{"compound": "amorphous InGaZnO4 with a low mass density of 5.24 g cm⁻³", "system": "O atom (bonded to 2 Ga and 2 Zn; to 2 Ga and 1 Zn without the defect; 2.88 Å from the defect) at an O vacancy (charge 0; the missing O was bonded to 1 In, 1 Ga and 1 Zn; nearest metals In at 1.4 Å, Ga at 1.4 Å, Zn at 2.6 Å, Zn at 3.4 Å and Zn at 3.5 Å)", "method": "r²SCAN", "remark": "such values missed their lab check; a learned potential made the glass", "C_Q (e²qQ/h) of ¹⁷O [MHz]": 3.65, "electric-field-gradient (EFG) asymmetry η": 0.86}